First-principles data

PdHg (111) on a cubic CdSe (110) substrate was studied in r²SCAN+rVV10 (remark: this method failed a lab check: work of separation), where its work of separation equals 1.16 J/m^2.

Within r²SCAN+rVV10, ZrS2 (0001) on a GeSe (100) substrate is found to have a work of separation of 0.331 J/m^2, a shortest film–substrate distance of 3.23 Å and an interface dipole barrier of 0.726 eV.

Within HSE06+SOC, the Al0.25Ga0.75As0.6875P0.3125–GaAs heterointerface, coherently strained to (001)-oriented GaAs is found to have a conduction band lineup (GaAs measured from Al0.25Ga0.75As0.6875P0.3125) of -0.319 eV, a valence band lineup (Al0.25Ga0.75As0.6875P0.3125 measured from GaAs) of -0.232 eV, a calculated Eg(Al0.25Ga0.75As0.6875P0.3125) of 1.86 eV and a calculated Eg(GaAs) of 1.30 eV.

Within r²SCAN+rVV10, In(101) on CaTiO3(001) (orthorhombic perovskite structure) is found to have an interfacial separation of 2.43 Å.

Ir (001) in contact with MoO3 (100) (molybdite structure) was studied in r²SCAN+rVV10 (remark: this method failed a lab check: a work of adhesion's change between two substrates), where its work of separation equals 0.990 J/m^2, its work of adhesion (limited to the metal's work of cohesion) equals 0.991 J/m^2 and its contact angle (CA) equals 136 °.

Within r²SCAN+rVV10 with HSE06 band edges, Pt (111) in contact with LiCl (001) (rock salt structure) is found to have a φBn of 4.76 eV.

TaSi2 (10-10) on a CaZrO3 (001) substrate was studied in r²SCAN+rVV10 with HSE06 band edges (remark: this method failed a lab check: a barrier's change between two metals on one substrate), where its φBn equals 1.33 eV and its φBp equals 4.31 eV.

Within r²SCAN+rVV10, P63/mmc C(0001) on I4/mmm Sr4P2O(101) is found to have a shortest film–substrate distance of 3.03 Å and an interface dipole barrier of 1.31 eV.

Within r²SCAN+rVV10, Fm-3m NbN(100) on Pnma YCuS2(100) (remark: this method failed a lab check: work of separation) is found to have a work of separation of 0.889 J/m^2.

Within r²SCAN+rVV10 with HSE06 band edges, Al (110) on an OsAs2 (010) substrate, fit 3 (remark: this method failed a lab check: a barrier's change between two metals on one substrate) is found to have a φBn of 0.230 eV and a φBp of 1.02 eV.

IrO2 (110) on a LiBr (100) substrate was studied in r²SCAN+rVV10, where its shortest film–substrate distance equals 1.83 Å and its interface dipole barrier equals 1.06 eV.

P41212 MgAs4(100) on P-3m1 Ge2Sb2Te5(0001) was studied in r²SCAN+rVV10, where its work of separation equals 0.240 J/m^2, its shortest film–substrate distance equals 2.92 Å and its interface dipole barrier equals 0.169 eV.

Within r²SCAN+rVV10, Cu3NbSe4 (110) on a WSe2 (0001) substrate is found to have a work of separation of 0.332 J/m^2, a shortest film–substrate distance of 2.37 Å and an interface dipole barrier of 0.554 eV.

LaZn (110) on a NiSi2 (110) substrate was studied in r²SCAN+rVV10, where its work of separation equals 3.00 J/m^2, its shortest film–substrate distance equals 2.55 Å and its CPD equals -1.50 eV.

the ZnO–Mg0.1875Cd0.25Zn0.5625O heterointerface, coherently strained to (0001)-oriented ZnO was studied in HSE06+SOC (remark: this method failed a lab check: barrier for holes), where its valence band lineup (ZnO measured from Mg0.1875Cd0.25Zn0.5625O) equals 0.0945 eV.

Within r²SCAN, AlTiN2 in No. 123 is found to have a D_calc of 4.74 g/cc, an energy relative to competing phases of 267 meV atom⁻¹, a cohesion energy of 5.98 eV/atom and a N(EF) of 0.25 per eV per atom.

P63/mmc Zr2InN(0001) on R-3c Al2O3(0001) was studied in r²SCAN+rVV10 with HSE06 band edges (remark: this method failed a lab check: a barrier's change between two metals on one substrate), where its φBn equals 3.85 eV and its φBp equals 4.34 eV.

Sc on InGaAs2(110) was studied in r²SCAN with HSE06 band edges (remark: this method failed a lab check: a barrier's change between two contacts on one III–V crystal; this method failed a lab check: a barrier's change between two nitrides or other such compounds on Si or Ge), where its φBn equals -0.270 eV and its φBp equals 0.789 eV.

Ag (100) on a KF (100) substrate was studied in r²SCAN+rVV10, where its shortest film–substrate distance equals 2.74 Å and its interface dipole barrier equals 1.54 eV.

Within r²SCAN+rVV10 with HSE06 band edges, GeS (001) deposited on Ba4Sb2O (001) is found to have a valence band lineup (GeS measured from Ba4Sb2O) of -1.43 eV and a conduction band lineup (GeS measured from Ba4Sb2O) of -0.701 eV.

Within r²SCAN+rVV10, Hf3Si2 (110) on a RbPrSe2 (10-14) substrate (remark: this method failed a lab check: work of separation) is found to have a work of separation of 1.38 J/m^2.

Ru (0001) in contact with TaC (110) (rock salt structure) was studied in r²SCAN+rVV10, where its work of separation equals 5.15 J/m^2, its work of adhesion (limited to the metal's work of cohesion) equals 5.15 J/m^2, its contact angle (CA) equals 53.9 ° and its interfacial separation equals 2.04 Å.

Within r²SCAN+rVV10 with HSE06 band edges, P63/mmc Sc2O2S(0001) on R-3m Bi2Se3(0001) is found to have a valence band lineup (Sc2O2S measured from Bi2Se3) of -0.191 eV and a conduction band lineup (Sc2O2S measured from Bi2Se3) of 2.83 eV.

monoclinic BiVO4 (11-1) deposited on AgAlO2 (11-20), fit 2 was studied in r²SCAN+rVV10 with HSE06 band edges, where its valence band lineup (BiVO4 measured from AgAlO2) equals -0.645 eV and its conduction band lineup (BiVO4 measured from AgAlO2) equals -0.382 eV.